Simulation summary

detailed balance with unit sticking on optB88-vdW//rev-vdW-DF2 predicts that the SiF(CH3)3/Mo(110) adsorption system (remark: the same calculation in rev-vdW-DF2 missed its lab check on binding energies) has a log10 of the desorption rate constant in s⁻¹ at 200 °C of 9.5, a log10 of the desorption rate constant in s⁻¹ at 300 °C of 10.5 and a log10 of the desorption rate constant in s⁻¹ at 400 °C of 11.2.